With SevenNet-0 (machine-learned potential), we obtain for Ti2NbN3 in P-3m1 a lowest optical phonon at the zone centre (negative if imaginary) of 103.7 cm⁻¹.